Simulation summary

CaZrTi2O7 (C2)
functional: r²SCAN
nearest neighbours (Ti–O): 1.81 Å
nearest neighbours (Zr–O): 2.06 Å
nearest neighbours (Ca–O): 2.23 Å

Cu8Pd3Y (P3m1)
functional: r²SCAN
nearest neighbours (Cu–Cu): 2.37 Å
nearest neighbours (Pd–Cu): 2.74 Å
nearest neighbours (Y–Cu): 2.86 Å

TiFeCoSn (F-43m)
functional: r²SCAN
nearest neighbours (Fe–Sn): 2.63 Å
nearest neighbours (Ti–Co): 2.63 Å
nearest neighbours (Ti–Fe): 2.63 Å

GeMnOTe (P2_1/m)
functional: r²SCAN
nearest neighbours (Ge–O): 1.88 Å
nearest neighbours (Mn–Ge): 2.78 Å
nearest neighbours (Mn–Te): 2.80 Å

TmZnGa (P63/mmc)
functional: r²SCAN
nearest neighbours (Zn–Ga): 2.49 Å
nearest neighbours (Tm–Zn): 3.06 Å

Ce3PdPt2TlPb2 (Amm2)
functional: r²SCAN
nearest neighbours (Pd–Pb): 2.84 Å
nearest neighbours (Pd–Tl): 2.86 Å
nearest neighbours (Pt–Tl): 2.97 Å
nearest neighbours (Ce–Pt): 3.10 Å

Bi2Se4Sn (Cmcm)
functional: r2SCAN+rVV10
nearest neighbours (Sn–Se): 2.79 Å
nearest neighbours (Bi–Se): 2.88 Å

CrMo3 (Cmmm)
functional: r²SCAN
nearest neighbours (Mo–Cr): 2.66 Å
nearest neighbours (Mo–Mo): 2.69 Å

La3Ni2Zn7 (R-3m)
functional: r²SCAN
nearest neighbours (Ni–Zn): 2.43 Å
nearest neighbours (Zn–Zn): 2.62 Å
nearest neighbours (La–Zn): 3.10 Å
nearest neighbours (La–Ni): 3.22 Å

Ni2O15V8 (C2/c)
functional: r2SCAN+U
nearest neighbours (V–O): 1.86 Å
nearest neighbours (Ni–O): 2.01 Å

Ca2Pt3AgSi4 (P-4m2)
functional: r²SCAN
nearest neighbours (Pt–Si): 2.39 Å
nearest neighbours (Ag–Si): 2.52 Å
nearest neighbours (Ca–Si): 3.21 Å

clathrate-I Si23Sr4
functional: r²SCAN
nearest neighbours (Si–Si): 2.32 Å
nearest neighbours (Sr–Si): 3.28 Å

Ba2CaO18P4V2 (Pc)
functional: r²SCAN
nearest neighbours (P–O): 1.48 Å
nearest neighbours (V–O): 1.57 Å
nearest neighbours (Ca–O): 2.36 Å
nearest neighbours (Ba–O): 2.59 Å

Ta2Rh5Ga (Pbam)
functional: r²SCAN
nearest neighbours (Rh–Ga): 2.56 Å
nearest neighbours (Ta–Rh): 2.66 Å

Dy2N4SmY (P2/m)
functional: r²SCAN
nearest neighbours (Dy–N): 2.44 Å
nearest neighbours (Y–N): 2.47 Å
nearest neighbours (Sm–N): 2.49 Å

CoCu2O7Sr2Y (Fmmm)
functional: r2SCAN+U
nearest neighbours (Co–O): 1.82 Å
nearest neighbours (Cu–O): 1.91 Å
nearest neighbours (Sr–O): 2.37 Å
nearest neighbours (Y–O): 2.38 Å

BaPdZnGe2 (I-4m2)
functional: r²SCAN
nearest neighbours (Pd–Ge): 2.59 Å
nearest neighbours (Zn–Ge): 2.59 Å
nearest neighbours (Ba–Ge): 3.43 Å

Ni3O24P6Sb2Ti (R3)
functional: r2SCAN+U
nearest neighbours (P–O): 1.48 Å
nearest neighbours (Ni–O): 1.90 Å
nearest neighbours (Ti–O): 1.90 Å
nearest neighbours (Sb–O): 2.04 Å

Ag2PS3 (P2_12_12_1)
functional: r²SCAN
nearest neighbours (P–S): 2.01 Å
nearest neighbours (Ag–S): 2.52 Å

Ga2Hf2Ru (P4/mbm)
functional: r²SCAN
nearest neighbours (Ga–Ga): 2.47 Å
nearest neighbours (Ru–Ga): 2.62 Å
nearest neighbours (Hf–Ga): 2.65 Å

Au2Ba6O (P2_1/c)
functional: r²SCAN
nearest neighbours (Ba–O): 2.72 Å
nearest neighbours (Ba–Au): 3.27 Å

CaF6LiMn (C2/c)
functional: r2SCAN+U
nearest neighbours (Mn–F): 1.83 Å
nearest neighbours (Li–F): 1.95 Å
nearest neighbours (Ca–F): 2.25 Å

C2H9Cl2N5 (P2_1/c)
functional: r2SCAN+rVV10
nearest neighbours (H–N): 1.01 Å
nearest neighbours (C–N): 1.31 Å
nearest neighbours (H–Cl): 2.06 Å

Cs2STe (Pnma)
functional: r2SCAN+rVV10
nearest neighbours (Te–S): 2.52 Å
nearest neighbours (Cs–S): 3.44 Å